{"formula": "bare Mo(110) versus bare amorphous Al2O3", "case": "initial uptake of MoCl5 after the inhibitor (dimethylamino)trimethylsilane (100 Pa; a layer with a one-molecule gap in each cell wherever it stays, which leaves bare Al2O3 with none), p_precursor = 10 Pa", "xc": "transition-state theory on rev-vdW-DF2//r2SCAN+rVV10 (no better than guessing on published processes)", "remark": "this method missed its lab check on sticking probabilities; first steps on ideal surfaces, not a film's selectivity; one patch of a glass that a learned potential made; this approach missed its lab check on selectivity; uptake on Mo(110) may be too high; uptake on bare Al2O3 may be too high", "log10 of the uptake rate on Mo(110) over that on bare Al2O3 (250 °C)": 0.0, "log10 of the uptake rate on Mo(110) over that on bare Al2O3 (400 °C)": 0.0}